Computed values

[ωB97X-D3(BJ)] product adduct in the gas-phase ligand-exchange reaction of RhCl3 with AlI3 to give RhCl2I and AlClI2, singlet spin state: Rh–Al distance for the extra bond between the two reactants = 2.70 Å, MBO of the extra Rh–Al bond between the two reactants = 0.13, Rh–I distance for the extra bond between the two reactants = 2.51 Å, MBO of the extra Rh–I bond between the two reactants = 1.00, Cl–Al distance for the extra bond between the two reactants = 2.17 Å, MBO of the extra Cl–Al bond between the two reactants = 0.84
[ωB97X-D3(BJ)] product adduct in the gas-phase ligand-exchange reaction of RhCl3 with Al(CH3)3 to give Rh(CH3)Cl2 and Al(CH3)2Cl, singlet spin state: Rh–Al distance for the extra bond between the two reactants = 2.63 Å, MBO of the extra Rh–Al bond between the two reactants = 0.28, Rh–C distance for the extra bond between the two reactants = 2.05 Å, MBO of the extra Rh–C bond between the two reactants = 0.93, Cl–Al distance for the extra bond between the two reactants = 2.20 Å, MBO of the extra Cl–Al bond between the two reactants = 0.72